Within r2SCAN, an ordered alloy with Zr on 1 of 16 Cu sites in Cu (Fm-3m) (neutral Cu15Zr cell of symmetry Fmmm, in tension along [110], other stresses relaxed) (remark: not checked against measurements; earlier instabilities weren't tested) is found to have an ideal tensile strength (first maximum of the true stress) of 3.44 GPa, a critical engineering strain ε<sub>c</sub> at peak tensile stress of 6.2 % and an ideal tensile strength change (σ<sub>alloy</sub> − σ<sub>host</sub>)/σ<sub>host</sub> of -36.7 %.